Calculated properties

Calculations on InPt2La2 (No. 127) with r2SCAN meta-GGA yield a reflectivity at 589 nm of 47.87 %, a refractive index at 589 nm of 2.643, an Im(ñ) at 589 nm of 2.647, a refractive index at 193 nm of 1.393 and an Im(ñ) at 193 nm of 2.180.
With HSE06+BSE, we obtain for Al2ScAg3O6 (No. 12) a reflectivity at 589 nm of 18.57 % and a refractive index at 589 nm of 2.515.
With GGA-PBEsol, we obtain for indium replacing magnesium (InMg) in PtMgO3 (No. 161) (site fraction 1/8) (remark: doubtful) a reflectivity at 589 nm of 39.72 %, a refractive index at 589 nm of 3.924, an Im(ñ) at 589 nm of 1.340, a refractive index at 193 nm of 1.324 and an Im(ñ) at 193 nm of 1.054.
With r2SCAN meta-GGA, we obtain for BaPb2PdO4 (I4/mmm) a reflectivity at 589 nm of 29.70 %, a refractive index at 589 nm of 3.348, an Im(ñ) at 589 nm of 0.381, a refractive index at 193 nm of 1.306 and an Im(ñ) at 193 nm of 1.911.
With GGA-PBEsol, we obtain for AuCuCs2Cl6 (No. 139) (remark: doubtful: two programs disagree under PBEsol) a reflectivity at 589 nm of 8.900 % and an Im(ñ) at 589 nm of 0.653.
Calculations on rock-salt CdTe with GGA-PBEsol yield a reflectivity at 589 nm of 44.09 %, a refractive index at 589 nm of 4.682, an Im(ñ) at 589 nm of 1.099 and a refractive index at 193 nm of 1.607. Experiment gives CdTe (F-43m) a refractive index of 2.6 (approximate).
With revTPSS, we obtain for carbon replacing nitrogen (C_N) (next to 3 Nb and 3 Ta) in VNbTaN3 (No. 156) (8.33% C-doped) a reflectivity at 589 nm of 47.76 %, a refractive index at 589 nm of 4.448, an Im(ñ) at 589 nm of 2.092, a refractive index at 193 nm of 2.457 and an Im(ñ) at 193 nm of 2.486.
Calculations on W2V2S5Te3 (Pm) with rev-vdW-DF2 yield a reflectivity at 589 nm of 41.49 %, a refractive index at 589 nm of 3.921, an Im(ñ) at 589 nm of 1.608, a refractive index at 193 nm of 1.591 and an Im(ñ) at 193 nm of 1.844.